DFT results

| crystal | symmetry | case | functional | remark | result |
|---|---|---|---|---|---|
| wurtzite GaN with 8.33% Zn and 8.33% Sn on the cation sublattice | - | 0 GPa, Ga₄₀Zn₄Sn₄N₄₈ quasirandom supercell, single configuration, one polar domain | GGA-PBEsol | the same calculation in r2SCAN+rVV10 missed its lab check | piezo coefficient d33 3.5 pm/V; piezo coefficient d31 -1.8 pm/V; piezo coefficient d15 -3.8 pm/V; clamped-film piezoelectric coefficient d33,f along c 2.53 pm/V |
| Ge(100)-(2×1), with one H on each dimer atom | - | etch step (*Ge)GeF3 + HF(g) + H2O(g) → *GeH + GeF4(g) + H2O(g) (HF breaking the last Ge-Ge back bond, with H2O as the proton's relay; once the site has reacted with 2 HF), 1.28 nm² cell | r2SCAN+rVV10 | not checked against measurements; may include the relief of strain in an etched pit | E_rxn (non-interacting products minus non-interacting reactants) 0.47 eV; E(adsorbed products) − E(separated reactants) -0.03 eV; energy cost of releasing both volatile products from the surface into the gas phase 0.50 eV |
| nitrogen incorporated in place of oxygen in an amorphous In-Ga-O network (In-to-Ga ratio of 3 to 1) | - | site average, E_F at the conduction-band edge, referenced to ½N₂ and ½O₂ | DD-PBE0 | a learned potential made the glass; not checked against measurements, and a related check on crystals missed | ΔE_f (charge +1) 5.37 eV; ΔE_f (charge -1) 3.79 eV |
| gaseous Zr(OMe)2⁻ | - | anion of: dimethoxozirconium | ωB97M-V//ωB97X-D3(BJ) | - | 2S+1 (ground state) 2 |
| gaseous SiH(NH2)3 | - | name: triaminosilane | binary-encounter-Bethe (BEB) theory on Hartree-Fock orbitals with an ωB97M-V threshold | not checked against measurements | k_ion (Maxwellian electrons, k_BT = 2 eV) 2.7e-16 m³/s; k_ion (Maxwellian electrons, k_BT = 3 eV) 2.2e-15 m³/s; k_ion (Maxwellian electrons, k_BT = 5 eV) 1.4e-14 m³/s; k_ion (Maxwellian electrons, k_BT = 10 eV) 7.3e-14 m³/s |
| gaseous Ge(OMe)2 | - | - | PBE0-D3(BJ) | - | electric dipole moment 1.34 D; highest occupied molecular orbital eigenvalue, ε_HOMO -7.50 eV; calculated frontier orbital energy gap 5.97 eV; ZPE 219.2 kJ mol⁻¹; absolute entropy at 298 K (standard state) 364 J/(mol K); harmonic vibrational frequency of the most intense IR band 1103 cm-1 |
| the gas-phase dissociative electron attachment e⁻ + NCl3 → NCl2⁻ (as loosely held pieces) + Cl | - | - | r2SCAN-D4//ωB97X-D3(BJ) | not checked against measurements | 0 K thermochemical limit for the reaction -0.83 eV |
| gaseous Mo(SiH3)F5⁺ | - | doublet, rearranged, cation of: pentafluoro(silyl)molybdenum | ωB97X-D3(BJ) | - | ZPE correction 1.045 eV |
| aqueous conversion of [MoO2(HPO4)(OH)(H2O)2]⁻ (distorted octahedral, singlet, ligand bound by 1 phosphoryl O, protonated at phosphoryl O) to [MoO2(HPO4)(OH)]⁻ (trigonal bipyramidal, singlet, ligand bound by 2 phosphoryl O, protonated at phosphoryl O) | - | balanced by liquid water; ligand, in any protonation state: phosphate | LC-ωPBE-D3(BJ)/SMD//B3LYP-D4 with no outer waters | not checked against measurements | standard free energy change ΔG° at 25 °C -18.5 kJ mol⁻¹ |
| monoclinic hafnium dioxide | P2₁/c | As substitutional on O, charge +2, spin 1/2, on the O site with 3 Hf at a mean 2.08 Å, about C1 symmetry, nucleus: O with 3 Hf at 2.09 to 2.21 Å and 1 As at 2.25 Å, 2.25 Å from the atom with the most spin | HSE | this charge is never the stable one | site-projected net spin of p character (PAW sphere) 0.043 electrons |
| anatase TiO₂ supercell of 8 formula units with 1 Ti replaced by Pb and 1 O vacancy | - | lowest-energy configuration found, relaxed to zero stress, space group Cm | r2SCAN+rVV10 | not checked against measurements; the anatase cell is partly reconstructed | mean Ti–X distance (X = bonded atom) 1.905 Å; CN_eff(Ti) 5.2; mean Pb–X distance (X = bonded atom) 2.445 Å; CN_eff(Pb) 4.9 |
| 4H-carborundum | - | defect pair of a B substitutional on C and a native C interstitial, 4H polytype, charge -1, on the C site with 4 Si at 1.89 Å, atom: Si with 3 C at 1.86 to 1.89 Å and 1 B at 1.89 Å, 1.9 Å from the defect | r²SCAN | - | ground-state q_Bader(Si) 2.61 e; change in Si Bader charge relative to the perfect crystal -0.12 e |
| oxidative addition (OA) of gaseous SiH₂Cl₂ to gaseous Ir(acac)(CO)₂ giving gaseous Ir(SiH₂Cl)(acac)Cl(CO)₂ | - | acac: acetylacetonate | ωB97M-V//ωB97X-D3(BJ) | this method missed its lab check on activation energies; part of the path wasn't followed, so the barrier may be higher | ΔH‡ (298 K, singlet path, vs. separated reactants) 75.8 kJ mol⁻¹ |
| the reaction CH2CH* → CH2* + CH* on Si-terminated NbSi2(10-12) | - | - | optB88-vdW//rev-vdW-DF2 | the same calculation in rev-vdW-DF2 missed its lab check; the barrier may be far too high, as the path may not begin at the reactant's lowest pose | energy barrier for the surface reaction from the adsorbed initial state 0.77 eV |
| the aqueous cleavage of the Si-Si bond of Si(OH)F2-SiH3 (a cluster model of silicon) by HF2⁻ | - | 3 further explicit waters, etchant at 1 mol/L, associative path | ωB97M-V/C-PCM//B3LYP-D4 | this method missed its lab check; the change with temperature is unreliable | log10 of the Eyring rate constant per bond (s⁻¹) at 80 °C and 1 M etchant 3.4 |
| bare (0001)-oriented Ru | - | band of the Ru-Mo stretch of Mo bonded to five F and three Ru (mixed with the skeletal bend at Mo bonded to five F and three Ru; motion of the slab's own bonds; one mode per cell) at the reacting site after the step MoF6 → MoF5* + F*, slab model with a cell area of 1.0 nm² | GGA-PBEsol | the product may have lower forms | average length of the stretching bonds 2.282 Å |
| H-terminated Si(100)-(2×1), one H per surface dimer atom | - | reaction Si-H* + BCl3 → Si-Cl* + BHCl2, 1.18 nm² periodic slab model | ωB97M-V//r2SCAN+rVV10 | not checked against measurements | reaction energy to the adsorbed products, relative to the separated reactants -0.41 eV; reaction energy to the fully separated products, referenced to the separated reactants -0.26 eV; energy of desorption of the volatile product 0.16 eV |
| H-atom loss on electron ionization of gaseous RuH(CO)₂ (products: Ru(CO)₂⁺ + H + 2 e⁻) | - | - | B2GP-PLYP-D3(BJ)//ωB97X-D3(BJ) | not checked against measurements | 0 K thermochemical limit for the reaction 10.17 eV |
| InGaZnO₄ in the amorphous state | - | O atom (bonded to 2 In, 1 Ga and 1 Zn; 2.71 Å from the defect) at an O vacancy holding one H (charge -1; as H on metal; the missing O was bonded to 1 In, 1 Ga and 1 Zn; nearest metals Zn at 2.0 Å, In at 2.1 Å, Ga at 2.2 Å, Ga at 2.6 Å and Ga at 2.9 Å) | r²SCAN | such values missed their lab check; a learned potential made the glass; it may ionize in a larger cell; metals trap two of the electrons, and in HSE06 such forms are almost never as stable as charge +1 | ¹⁷O QCC (C_Q) -1.77 MHz; quadrupolar asymmetry parameter η_Q 0.83 |
| a-Si₃N₄ surface bearing 4.3 NH₂ groups and 4.3 NH groups per nm² | - | reaction WCl5 → WCl5* (in which the surface's Si-N bond parts), 1.16 nm² periodic slab model | rev-vdW-DF2//r2SCAN+rVV10 | not checked against measurements; its edge-sharing tetrahedra may be unusually reactive; one patch of a glass that a learned potential made; the slab has a lower form | reaction energy to the adsorbed products, relative to the separated reactants -1.47 eV |
| amorphous 2:2:1 indium-gallium-zinc oxide | - | O atom (bonded to 1 In, 2 Ga and 1 Zn at 1.93 to 2.35 Å), melt-quench model no. 1, without defects | LAK on r2SCAN geometries | such values missed their lab check; a learned potential made the glass | ¹⁷O QCC (C_Q) 4.39 MHz |
| first transition state in the aqueous oxidation of the Si-Si bond of SiHF-Si on an edge of a ten-atom cage cut from silicon and capped with H, as on a (100) face (a cluster model of silicon) by H2O2 | - | 3 further explicit waters, etchant at 1 mol/L, multistep oxidation; at this point: Si-O forms and H transfer | ωB97M-V/SMD//B3LYP-D4 | - | WBI of the Si–Si bond to the leaving group 0.92; intrinsic atomic orbital (IAO) charge on the Si center 0.80 e; leaving-silicon IAO charge -0.01 e; Wiberg index for the partially formed Si-O bond 0.35 |
| monoclinic (P21/c) ZrO2 with Ce on 6.25% of the cation sites | - | clamped to the polar phase's (001) plane at 0% biaxial strain, in its own lowest orientation, one quasi-random Zr30Ce2O64 cell | r²SCAN | not checked against measurements | shortest pseudocubic lattice parameter 5.098 Å; intermediate pseudocubic lattice parameter 5.305 Å; longest edge of the pseudocubic cell 5.334 Å |
| sapphire (aluminium oxide) | - | interstitial C atom, M_tot = 0 μ_B at q = 0, M_tot = 1 μ_B at q = -1 | HSE | a lower electronic state was found; such barriers missed their lab check, and real ones can be far lower | classical activation energy for electron capture at charge 0, from the CC diagram 0.44 eV; nonradiative electron capture barrier in the Marcus approximation, charge state 0 before capture 0.31 eV; classical hole-capture energy barrier from the crossing of the configuration-coordinate curves, initial charge -1 1.96 eV; Marcus-theory energy barrier to hole capture, initial charge -1 1.39 eV |